First-principles data

r2SCAN run on substitutional W on the Ni site at the NiSi0.5Ge0.5(10-1)/Si0.5Ge0.5(111) interface, 0.94 x 10^14 cm^-2 (remark: a nearly equal site gives another shift; an idealized interface; this method failed its lab check) finished: E(solute at interface) − E(solute in bulk NiSi0.5Ge0.5) = -0.70 eV, change in n-type Schottky barrier height (doped − undoped) = 0.09 eV
r2SCAN run on LuTa on amorphous HfSiO4 (remark: a learned potential made the glass; this method failed a lab check: effective work function on HfO₂) finished: effective work function = 3.713 eV
r2SCAN+rVV10 run on As2Se3(010)/SnTe(110) junction finished: interface separation energy = 0.37 J/m^2, shortest film–substrate distance = 3.37 Å, dipole-induced potential shift at the interface = -0.09 eV
r2SCAN with hybrid band edges run on GaN channel with an amorphous Zr0.6Al0.4O1.8 dielectric (remark: a learned potential made the glass; this method failed a lab check: barrier for electrons) finished: conduction band offset (CBO, the insulator relative to the semiconductor) = 1.67 eV